First-principles data

crystal	space group	case	theory	result	experimental value
ZnPt2In3	R3m	-	WC	density of states within about 0.2 eV of the Fermi level 0.409 states/eV per atom	-
Au6SnSb	Pmm2	-	LDA	density of states within about 0.2 eV of the Fermi level 0.325 states/eV per atom	-
PbZnTe2	R-3m	at 3 GPa	r2SCAN	density of states within about 0.2 eV of the Fermi level 0.134 states/eV per atom	-
LiNiGa2	Fm-3m	at the lattice parameters of LiPtGa2	PBE	density of states within about 0.2 eV of the Fermi level 0.326 states/eV per atom; mean Fermi velocity 8.143 10⁵ m/s; largest spin moment on one atom 0.000 μB	-
metallic silver	-	-	r2SCAN	density of states within about 0.2 eV of the Fermi level 0.257 states/eV per atom; mean Fermi velocity 14.74 10⁵ m/s; shear modulus (Hill average) 29.55 GPa; Young's modulus (Hill average) 80.95 GPa; elastic constant C11 124.6 GPa; elastic constant C12 93.30 GPa	shear modulus 30.3 GPa (293 K, isotropic aggregate), Young's modulus 79 GPa (polycrystal, 291 K, worked, static or longitudinal vibrations), C11 124 GPa (A1, single crystal, 298 K, adiabatic), C12 89.7 GPa (single crystal, 293 K, isothermal)
ScTi3C4	Cmmm	-	PBEsol	density of states within about 0.2 eV of the Fermi level 0.271 states/eV per atom	-
InAuSb2	R3m	-	PBE	density of states within about 0.2 eV of the Fermi level 0.661 states/eV per atom; mean Fermi velocity 5.724 10⁵ m/s; shear modulus (Hill average) 3.55 GPa; Young's modulus (Hill average) 10.38 GPa; elastic constant C11 54.63 GPa; elastic constant C12 42.87 GPa	-
Pd	Fm-3m	-	r2SCAN	density of states within about 0.2 eV of the Fermi level 2.059 states/eV per atom; mean Fermi velocity 2.914 10⁵ m/s; shear modulus (Hill average) 39.66 GPa; Young's modulus (Hill average) 111.1 GPa; elastic constant C11 214.2 GPa; elastic constant C12 171.3 GPa	shear modulus 44 GPa (fcc), Young's modulus 117 GPa (99.5% purity), C11 227 GPa (fcc, 300 K), C12 176 GPa (fcc, 298 K)